compound & case & functional & remark & net Ru GPC at 100 °C [atoms/nm²] & net Ru GPC at 200 °C [atoms/nm²] & net Ru GPC at 300 °C [atoms/nm²] & net Ru GPC at 400 °C [atoms/nm²] \\
\hline
AB-type thermal ALD of Ru on the Ru(0001) surface (A = Ru(CH$_{2}$CHCH$_{2}$)$_{2}$(cod), B = CH$_{3}$CH(CH$_{3}$)OH) & doses: 10 Pa for 2 s then 100 Pa for 10 s, with 5 s purges, cod: 1,5-cyclooctadiene & a mean-field microkinetic model on RPBE//rev-vdW-DF2 (worse than guessing on published processes) & this model missed its lab check; the model has no sink for the precursor's carbon, so any that stays limits growth; no growth of Ru; that may be false, as this functional puts deposition too far uphill & 0.00 & 0.00 & 0.00 & 0.00 \\